low-density a-InGaZnO4 (ρ = 4.75 g/cm³), 96 O atoms, quenched sample no. 2, free of defects by HSE06 on r2SCAN geometries (remark: such values missed their lab check; a learned potential made the glass) → mean absolute ¹⁷O NQCC (C_Q) over all O nuclei 4.52 MHz, average absolute nuclear quadrupole coupling constant (C_Q) of ¹⁷O for the 73 sites with 3-fold metal coordination 5.07 MHz, average absolute nuclear quadrupole coupling constant (C_Q) of ¹⁷O for the 23 sites with 4-fold metal coordination 2.77 MHz